Calculated properties

At the HSE06 level, a slab cut parallel to the (110) plane of Pd₂AgGa (about 8 Å thick, with Cd for the outermost Ag) shows a calculated Eg of 0.0 eV. At the HSE06 level, the triclinic Ag₅In₂Sn₂ (010) surface (P1̄) (5.1 Å film) shows a calculated Eg of 0.0 eV.